AsCa12N4P3 [Pm, No. 6] was studied in rev-vdW-DF2 (remark: doubtful: it includes the strain energy of another functional's geometry), where its alloy formation enthalpy from the Pnma parent compounds Ca3NAs and Ca3NP equals 1.637 meV per atom.